Simulation summary

At the r²SCAN+U level, CaCo$_3$Si$_4$O$_{12}$ in P1 shows a mean atomic volume of 11.0 Å3/atom.
At the r²SCAN+U level, NaCrTiO$_4$ in Imma shows a formation enthalpy of -2.67 eV per atom.
At the r²SCAN level, CaPd2Zn3 in Cmcm shows a spectral width of the hyperbolic regime of 0.00 eV and a mean ε2 over 800–2500 nm (interband only, no Drude term) of 39.
At the r²SCAN+U level, trilayer nickelate La$_4$Ni$_3$O$_8$ shows a Bader volume averaged over La sites of 17.7 Å^3, a Bader volume averaged over Ni sites of 12.4 Å^3 and a Bader volume averaged over O sites of 12.5 Å^3.
According to r²SCAN, La$_5$PtAg$_4$ in P4/mmm has a DOS at the Fermi level (SOC included) of 0.83 per eV per atom.
According to r²SCAN+rVV10 shifted to the HSE06 gap, C$_{13}$H$_{17}$BrO$_3$ in P2$_1$ has a lowest photon energy with direct absorption coefficient α$_{dir}$ ≥ 1 μm⁻¹ of 4.08 eV, a calculated absorption onset relative to the band gap of 0.07 eV, a lowest photon energy with direct absorption coefficient α$_{dir}$ ≥ 10 μm⁻¹ of 4.17 eV, an α$_{dir}$(589 nm) of 0.00 per μm and a photovoltaic efficiency limit of a 0.5 μm film from direct optical transitions of 0.0 %.
According to r²SCAN+rVV10, Rb$_2$GeOSe$_2$ in P$\bar{1}$ has a m$_e$* of 0.40 m_0.
At the r²SCAN level, CuInTiSe3 in P21/m shows a formation enthalpy of -0.81 eV per atom.